DFT results

[LAK] HfMn3CuZn (R3m) (remark: doubtful: it includes the strain energy of another functional's geometry): mixing enthalpy with respect to F-43m HfCu4Zn and F-43m HfMn4Zn = 55.01 meV per atom
[r²SCAN+D3(BJ)] TaNbAs2O10 (Amm2): total (electronic + ionic) dielectric constant = 13.6
[SG4] Ge3Si2C (P3m1), +1% biaxial strain in the (10-10) plane, other dimensions held: computed band gap = 0.00 eV
[HLE16] Cs2KNaOI2 (Immm): orientationally averaged electronic relative permittivity ε_r,∞ = 2.470, orientationally averaged refractive index in the long-wavelength limit = 1.572